DFT results

melt-quenched amorphous SiMgOxNy (Si:Mg = 84:16, O:N = 70:30) | r2SCAN+rVV10 (remark: a learned potential made the glass; this method failed its lab check; its conductivities tend to be low) | harmonic (Allen-Feldman) thermal conductivity at 100 K: 0.467 W m-1 K-1 | harmonic (Allen-Feldman) thermal conductivity at 150 K: 0.702 W m-1 K-1 | harmonic (Allen-Feldman) thermal conductivity at 200 K: 0.875 W m-1 K-1 | harmonic (Allen-Feldman) thermal conductivity at 250 K: 1.00 W m-1 K-1 | harmonic (Allen-Feldman) thermal conductivity at 400 K: 1.23 W m-1 K-1 | harmonic (Allen-Feldman) thermal conductivity at 500 K: 1.31 W m-1 K-1
melt-quenched amorphous Si0.65Na0.22Ba0.13O1.54 | r2SCAN+rVV10 (remark: a learned potential made the glass; this method failed its lab check; its conductivities tend to be low) | harmonic (Allen-Feldman) thermal conductivity at 100 K: 0.354 W m-1 K-1 | harmonic (Allen-Feldman) thermal conductivity at 150 K: 0.466 W m-1 K-1 | harmonic (Allen-Feldman) thermal conductivity at 200 K: 0.542 W m-1 K-1 | harmonic (Allen-Feldman) thermal conductivity at 250 K: 0.598 W m-1 K-1 | harmonic (Allen-Feldman) thermal conductivity at 400 K: 0.700 W m-1 K-1 | harmonic (Allen-Feldman) thermal conductivity at 500 K: 0.738 W m-1 K-1
melt-quenched amorphous La0.41Ti0.32Hf0.27O1.795 | r2SCAN+rVV10 (remark: a learned potential made the glass; this method failed its lab check; its conductivities tend to be low) | harmonic (Allen-Feldman) thermal conductivity at 600 K: 0.900 W m-1 K-1
melt-quenched amorphous Hf0.51La0.37Ti0.12O1.815 | r2SCAN+rVV10 (remark: a learned potential made the glass; this method failed its lab check; its conductivities tend to be low) | harmonic (Allen-Feldman) thermal conductivity at 600 K: 0.885 W m-1 K-1
melt-quenched amorphous Si44Te56 | r2SCAN+rVV10 (remark: a learned potential made the glass; this method failed its lab check; its conductivities tend to be low) | harmonic (Allen-Feldman) thermal conductivity at 600 K: 0.132 W m-1 K-1
melt-quenched amorphous Al0.57Bi0.43O1.5 | r2SCAN+rVV10 (remark: a learned potential made the glass; this method failed its lab check; its conductivities tend to be low) | harmonic (Allen-Feldman) thermal conductivity at 100 K: 0.316 W m-1 K-1 | harmonic (Allen-Feldman) thermal conductivity at 150 K: 0.453 W m-1 K-1 | harmonic (Allen-Feldman) thermal conductivity at 200 K: 0.553 W m-1 K-1 | harmonic (Allen-Feldman) thermal conductivity at 250 K: 0.625 W m-1 K-1 | harmonic (Allen-Feldman) thermal conductivity at 400 K: 0.741 W m-1 K-1 | harmonic (Allen-Feldman) thermal conductivity at 500 K: 0.778 W m-1 K-1
melt-quenched amorphous In20Si29Te51 | r2SCAN+rVV10 (remark: a learned potential made the glass; this method failed its lab check; its conductivities tend to be low) | harmonic (Allen-Feldman) thermal conductivity at 100 K: 0.120 W m-1 K-1 | harmonic (Allen-Feldman) thermal conductivity at 150 K: 0.125 W m-1 K-1 | harmonic (Allen-Feldman) thermal conductivity at 200 K: 0.127 W m-1 K-1 | harmonic (Allen-Feldman) thermal conductivity at 250 K: 0.128 W m-1 K-1 | harmonic (Allen-Feldman) thermal conductivity at 400 K: 0.129 W m-1 K-1 | harmonic (Allen-Feldman) thermal conductivity at 500 K: 0.130 W m-1 K-1
melt-quenched amorphous As21Ge28Se51 | r2SCAN+rVV10 (remark: a learned potential made the glass; this method failed its lab check; its conductivities tend to be low) | harmonic (Allen-Feldman) thermal conductivity at 600 K: 0.168 W m-1 K-1
melt-quenched amorphous Si–H (57 at.% Si and 43 at.% H, mass density 1.706 g cm⁻³) | r2SCAN+rVV10 (remark: a learned potential made the glass; this method failed its lab check; its conductivities tend to be low) | harmonic (Allen-Feldman) thermal conductivity at 600 K: 0.462 W m-1 K-1
amorphous Sn15Ge12Se73 | r2SCAN+rVV10 (remark: a learned potential made the glass; this method failed its lab check; its conductivities tend to be low) | harmonic (Allen-Feldman) thermal conductivity at 100 K: 0.127 W m-1 K-1 | harmonic (Allen-Feldman) thermal conductivity at 150 K: 0.134 W m-1 K-1 | harmonic (Allen-Feldman) thermal conductivity at 200 K: 0.137 W m-1 K-1 | harmonic (Allen-Feldman) thermal conductivity at 250 K: 0.138 W m-1 K-1 | harmonic (Allen-Feldman) thermal conductivity at 400 K: 0.140 W m-1 K-1 | harmonic (Allen-Feldman) thermal conductivity at 500 K: 0.140 W m-1 K-1
melt-quenched amorphous Hf0.51Zr0.29Y0.12Ti0.08O1.94 | r2SCAN+rVV10 (remark: a learned potential made the glass; this method failed its lab check; its conductivities tend to be low) | harmonic (Allen-Feldman) thermal conductivity at 600 K: 1.04 W m-1 K-1
amorphous Ge31Sb7Te32Se30 | r2SCAN+rVV10 (remark: a learned potential made the glass; this method failed its lab check; its conductivities tend to be low) | harmonic (Allen-Feldman) thermal conductivity at 100 K: 0.133 W m-1 K-1 | harmonic (Allen-Feldman) thermal conductivity at 150 K: 0.139 W m-1 K-1 | harmonic (Allen-Feldman) thermal conductivity at 200 K: 0.142 W m-1 K-1 | harmonic (Allen-Feldman) thermal conductivity at 250 K: 0.143 W m-1 K-1 | harmonic (Allen-Feldman) thermal conductivity at 400 K: 0.145 W m-1 K-1 | harmonic (Allen-Feldman) thermal conductivity at 500 K: 0.145 W m-1 K-1